First-principles data

crystal	symmetry	case	method	result	experiment
PbZnF4	I41/a, tetragonal	-	r²SCAN	calculated density 6.46 g/cc; energy above the lowest-energy combination of other phases 30 meV atom⁻¹; cohesive energy of the solid 3.85 eV atom⁻¹	-
CaNbN2	R-3m, rhombohedral	-	r²SCAN	calculated density 5.53 g/cc; cohesive energy of the solid 5.90 eV atom⁻¹; DOS at E_F 0.41 per eV per atom	-
Na3VO4	I-42m	-	r²SCAN	calculated density 2.79 g/cc; energy above the lowest-energy combination of other phases 51 meV atom⁻¹; cohesive energy of the solid 4.70 eV atom⁻¹	Na3VO4 (cubic): density 2.722 g/cm³
Mg2HfPd2	I4/mmm, tetragonal	-	r²SCAN	calculated density 8.16 g/cc; energy above the lowest-energy combination of other phases 18 meV atom⁻¹; cohesive energy of the solid 4.19 eV atom⁻¹; DOS at E_F 0.27 per eV per atom	-
K3ZnH5	I4/mcm, tetragonal	-	r²SCAN	calculated density 2.01 g/cc; energy above the lowest-energy combination of other phases -1 meV atom⁻¹; cohesive energy of the solid 2.06 eV atom⁻¹	-
MgWO4	F-43m, cubic	-	rev-vdW-DF2	calculated density 2.83 g/cc; energy above the lowest-energy combination of other phases 126 meV atom⁻¹	MgWO4 (P2/c): density 6.89 g/cm³
Pb2WO5	C2/m, monoclinic	-	r²SCAN	calculated density 7.98 g/cc; cohesive energy of the solid 5.35 eV atom⁻¹	-
SnSi2O6	C2, monoclinic	-	r²SCAN	calculated density 3.57 g/cc; energy above the lowest-energy combination of other phases 147 meV atom⁻¹; cohesive energy of the solid 5.78 eV atom⁻¹	-
Zr2TlN MAX phase	-	-	r2SCAN+rVV10	calculated density 9.50 g/cc; energy above the lowest-energy combination of other phases -33 meV atom⁻¹; cohesive energy of the solid 5.95 eV atom⁻¹; DOS at E_F 0.42 per eV per atom	density 9.6 g/cm³ (M2AX (211 MAX phase), theoretical density from lattice parameters)
Mg2Cu3Ga	R-3m, rhombohedral	-	r²SCAN	calculated density 5.89 g/cc; energy above the lowest-energy combination of other phases 12 meV atom⁻¹; cohesive energy of the solid 3.22 eV atom⁻¹; DOS at E_F 0.25 per eV per atom	-
PaIr	Cmcm, orthorhombic	-	r²SCAN	calculated density 16.30 g/cc; energy above the lowest-energy combination of other phases -178 meV atom⁻¹; cohesive energy of the solid 7.72 eV atom⁻¹; DOS at E_F 1.14 per eV per atom	-
NiS2	C2/c, monoclinic	-	r2SCAN+rVV10	calculated density 4.47 g/cc; energy above the lowest-energy combination of other phases 152 meV atom⁻¹; cohesive energy of the solid 3.99 eV atom⁻¹; DOS at E_F 0.10 per eV per atom	NiS2 (pyrite, Pa-3): density 4.46 g/cm³
NaAcS2	P2/m, monoclinic	-	GGA-PBEsol	calculated density 4.89 g/cc	-
Nb20Al4Sn12O	P-62m, hexagonal	no spin	r²SCAN	calculated density 8.30 g/cc; cohesive energy of the solid 5.27 eV atom⁻¹; DOS at E_F 0.426 per eV per atom	-
CuZnS2	P-4m2	-	r²SCAN	calculated density 4.36 g/cc; energy above the lowest-energy combination of other phases 32 meV atom⁻¹; cohesive energy of the solid 3.42 eV atom⁻¹; DOS at E_F 0.59 per eV per atom	-
Li2Hf(CN2)3	R-3c, rhombohedral	-	r²SCAN	calculated density 3.77 g/cc; energy above the lowest-energy combination of other phases -20 meV atom⁻¹; cohesive energy of the solid 5.81 eV atom⁻¹	-
AcThB2C2	C2/m	-	r²SCAN	calculated density 8.20 g/cc; cohesive energy of the solid 6.61 eV atom⁻¹; DOS at E_F 0.345 per eV per atom	-
B2 CsBr	-	-	vdW-DF3-opt2	calculated density 4.61 g/cc	density 4.44 g/cm³ (cubic)
HoNiGa4	Cmcm, orthorhombic	-	r²SCAN	calculated density 8.38 g/cc; energy above the lowest-energy combination of other phases -3 meV atom⁻¹; DOS at E_F 0.29 per eV per atom	-
TlAcThN2	I4mm, tetragonal	-	r²SCAN	calculated density 9.31 g/cc; energy above the lowest-energy combination of other phases 82 meV atom⁻¹; cohesive energy of the solid 5.45 eV atom⁻¹; DOS at E_F 0.11 per eV per atom	-
ReMn2Ni3	P4/mmm	-	GGA-PBE	calculated density 10.76 g/cc; energy above the lowest-energy combination of other phases 51 meV atom⁻¹; cohesive energy of the solid 5.07 eV atom⁻¹; DOS at E_F 0.38 per eV per atom	-
K4O(SO4)	I-4, tetragonal	-	r²SCAN	calculated density 2.28 g/cc; energy above the lowest-energy combination of other phases 80 meV atom⁻¹; cohesive energy of the solid 3.76 eV atom⁻¹	-
NaLi3O2	Pn-3m, cubic	-	rev-vdW-DF2	calculated density 2.09 g/cc; energy above the lowest-energy combination of other phases 133 meV atom⁻¹	-
ReNiP	P-62m	-	r²SCAN	calculated density 12.96 g/cc; energy above the lowest-energy combination of other phases 120 meV atom⁻¹; cohesive energy of the solid 5.49 eV atom⁻¹; DOS at E_F 0.44 per eV per atom	-